Simulation summary

With PBEsol on HSE06 geometries, we obtain for a titanium interstitial defect in monoclinic HfO2 in P2_1/c, No. 14 (charge +1, spin 1/2, about Ci symmetry, nucleus: O with 4 Hf at 2.14 to 2.24 Å, 4.81 Å from the atom with the most spin, mean of 2 alike) a ¹⁷O Fermi contact term of -1.44 MHz, a ¹⁷O dipolar hyperfine coupling T (A∥ = a_iso + 2T) of -0.33 MHz, a ¹⁷O quadrupolar coupling constant C_Q of -0.74 MHz and a net unpaired spin inside the atomic Voronoi polyhedron of 0.002 electrons.
With HSE, we obtain for the boron–phosphorus complex (B_Si–P_Si) in α-quartz SiO2 (charge +1, spin 1/2, about C1 symmetry, nucleus: O with 1 B at 1.39 Å and 1 Si at 1.61 Å, 2.45 Å from the atom with the most spin) a ¹⁷O Fermi contact term of -0.29 MHz, a ¹⁷O dipolar hyperfine coupling T (A∥ = a_iso + 2T) of -5.47 MHz, a ¹⁷O quadrupolar coupling constant C_Q of -6.40 MHz, a η of 0.20, a net unpaired spin inside the atomic Voronoi polyhedron of 0.029 electrons and a p-orbital spin population in the atom's PAW sphere of 0.027 electrons.
With PBEsol on HSE06 geometries, we obtain for the carbon–vacancy complex (C_Al–V_Al) in α-Al2O3 in R-3c, No. 167 (charge 0, spin 1, about C1 symmetry, nucleus: O with 3 Al at 1.87 to 1.94 Å, 5.09 Å from the atom with the most spin) (remark: the ground state is unsure) a ¹⁷O Fermi contact term of -12.3 MHz, a ¹⁷O dipolar hyperfine coupling T (A∥ = a_iso + 2T) of -41.7 MHz, a ¹⁷O quadrupolar coupling constant C_Q of -7.72 MHz and a net unpaired spin inside the atomic Voronoi polyhedron of 0.544 electrons.